DFT results

DD-RSH-CAM gives a Si atom occupying a Zn lattice site in zinc telluride (remark: spin-orbit coupling matters here, and is left out; a charge may not be stable) a (2+/+) charge transition level above the VBM of 1.18 eV, a (2+/+) charge transition level below the CBM of 1.62 eV, a (+/0) charge transition level above the VBM of 1.19 eV and a (+/0) charge transition level below the CBM of 1.61 eV. HSE06 on r²SCAN geometries gives a Zn atom (bonded to 5 O; 3.56 Å from the defect) at an O vacancy holding one H (charge +1; as H on metal; the missing O was bonded to 2 In and 2 Zn; nearest metals In at 1.9 Å, Zn at 1.9 Å, In at 2.4 Å, Zn at 2.4 Å and Zn at 3.7 Å) in amorphous multicomponent oxide with In, Ga and Zn cations in a mole ratio of 2:1:3 (remark: such values missed their lab check; a learned potential made the glass) a ⁶⁷Zn quadrupolar coupling constant C_Q of 14.3 MHz. harmonic transition-state theory on r²SCAN+rVV10//rev-vdW-DF2 predicts that the reaction SiCl3CH3* → CH3* + SiCl3* on Ir(111) (remark: the same calculation in rev-vdW-DF2 missed its lab check on barriers; only an estimate, as no saddle converged) has a log10 of the forward rate constant in s⁻¹ at 200 °C of 6.2, a log10 of the forward rate constant in s⁻¹ at 300 °C of 7.2, a log10 of the forward rate constant in s⁻¹ at 400 °C of 7.9, a 300 °C reverse rate constant per site at unit coverages, log10(k/s⁻¹) of -3.7 and a log10 of the reactive sticking coefficient at 300 °C of -3.1. LAK on r²SCAN geometries gives an O atom (bonded to 1 In and 3 Zn at 1.95 to 2.11 Å) in amorphous ternary oxide containing indium and zinc in a mole ratio of 1 to 1 (quenched sample no. 4, free of defects) (remark: such values missed their lab check; a learned potential made the glass) an electric quadrupole coupling constant C_Q of the O-17 nucleus of -2.41 MHz. optB88-vdW//rev-vdW-DF2 gives the step in which adsorbed CH3CH2C(O)CHCHCHCH and adsorbed O react to give adsorbed CH3CH2C(O)CHCHCHC and adsorbed OH on Ru(0001) (remark: not checked against measurements) a reaction energy with each species adsorbed separately of 0.42 eV. r²SCAN+rVV10//rev-vdW-DF2 gives acac* + O* → CH3C(O)CHC(CH2)O* + OH* on the Mo(111) surface (acac: acetylacetonate) (remark: the same calculation in rev-vdW-DF2 missed its lab check) a ΔE‡ from the separately adsorbed reactants of 0.81 eV. PBEsol gives tetragonal (P42/nmc) HfO2 with Sc on 3.12% of the cation sites and F on 1.56% of the anion sites (stress-free, one quasi-random Hf31ScO63F cell) (remark: not checked against measurements) a calculated bandgap energy (counting any defect levels) of 4.54 eV. r²SCAN with HSE06 band edges predicts that a B atom occupying a Hf lattice site in hafnium zirconate [#4] (alloy with ordered site occupancies) (remark: the host's gap may be too narrow; the carriers probably lie mostly on the host's atoms; this method missed its lab check) has a (+/-) charge transition level above the VBM of 1.16 eV and a (+/-) charge transition level below the CBM of 4.55 eV. harmonic transition-state theory on r²SCAN+rVV10//rev-vdW-DF2 predicts that *SiHCl3 → *SiHCl2 + *Cl over Rh(211) (remark: the same calculation in rev-vdW-DF2 missed its lab check on barriers; it probably has a faster way to split; the saddle is mainly another motion than the bond's breaking; the slab's lower magnetic state isn't used; further bonds break past the saddle) has a log10 of the forward rate constant in s⁻¹ at 200 °C of 12.5, a log10 of the forward rate constant in s⁻¹ at 300 °C of 12.5, a log10 of the forward rate constant in s⁻¹ at 400 °C of 12.6, a 300 °C reverse rate constant per site at unit coverages, log10(k/s⁻¹) of -6.3 and a log10 of the reactive sticking coefficient at 300 °C of 0.0. PBEsol predicts that Ti3Rh5 [#55] (relaxed using the r2SCAN functional, c the shortest axis and b the longest) has a ⟨v_F⟩ of 3.45 ×10⁵ m/s. r²SCAN+rVV10 predicts that the antipolar Pbca phase of ZrO2 with Y substituted on 12.5% of the cation sites and 3.12% of the O sites vacant for charge compensation (fully relaxed, single Zr28Y4O62 SQS) (remark: not checked against measurements; a more distorted form of the stress-free polar phase is lower) has a relative energy with respect to the ferroelectric Pca2_1 phase of -18.6 meV per formula unit. LAK on r²SCAN geometries predicts that an H atom (neighbours Zn at 1.69 Å (which has 3 O), Ga at 1.73 Å (4 O); nearest O at 2.51 and 2.53 Å) at an O vacancy holding two H (charge 0; as two H on metals; the missing O was bonded to 2 Ga and 1 Zn; nearest metals Ga at 1.8 Å, Zn at 1.9 Å, Ga at 2.2 Å, Zn at 3.2 Å and Ga at 3.2 Å) in amorphous Ga-Zn oxide (Ga:Zn = 1:1) (remark: such values missed their lab check, which had only other elements; a learned potential made the glass) has a ²H quadrupolar coupling constant (C_Q) of 0.083 MHz and a quadrupolar asymmetry parameter η_Q of 0.03. ωB97M-V//ωB97X-D3(BJ) gives the gas-phase dissociation ZnEt2(NMe3)⁺ → ZnEt2 + NMe3⁺ (remark: not checked against measurements) a dissociation energy at 0 K of 1.16 eV. r²SCAN ΔSCF on r²SCAN+rVV10 geometries predicts that a Cl atom (bonded to Ti of the surface) of reacted SiMe3Cl (split into C3H9Si (on O) and Cl (on Ti)) on bare anatase TiO2(101) (coverage 0.86 per nm²) (remark: not checked against measurements; other products may be lower) has a ΔE_B(Cl 2p3/2) vs. Si-bound Cl in SiMe3Cl(g) of -2.15 eV, an initial-state part of the Cl 2p3/2 shift (relative to Cl bonded to Si in gaseous SiMe3Cl) of -0.19 eV and a final-state (screening) part of the Cl 2p3/2 shift (relative to Cl bonded to Si in gaseous SiMe3Cl) of -1.96 eV. PBEsol on r²SCAN+rVV10 geometries gives perovskite SrTiO3:La,Al (1 La_Sr + 1 Al_Ti per 4 f.u.) (energetically most favorable arrangement found, (110) epilayer at +2% biaxial strain, P1 space group, pseudocubic frame with a ≤ b) (remark: not checked against measurements; for one orientation of the dopants) a ⟨Z*_aa⟩ of O of -2.90 e, a mean Born effective charge Z*_bb of O of -2.94 e and a mean O Born charge Z* parallel to the c axis of -2.94 e. rev-vdW-DF2 gives Ru2B3 [#194] a closest B–B separation of 1.854 Å, a d_min(B-Ru) of 2.185 Å and a closest Ru–Ru separation of 2.817 Å.